Simulation summary

Within r2SCAN, a neutral vacancy on the Ge sublattice in Ni3PdGeSi3 (space group Pm) (32 atoms per supercell) is found to have a mean outward NN displacement Δr around the defect of -0.017 Å and a largest atomic shift in the host crystal of 0.141 Å.
Neutral antisite Co on the Ir sublattice (next to 8 Ir and 5 Si) in CoIr3Si2 (space group Pmc2_1) (24 atoms per supercell) was studied in r2SCAN, where its mean outward NN displacement Δr around the defect equals -0.028 Å and its largest atomic shift in the host crystal equals 0.113 Å.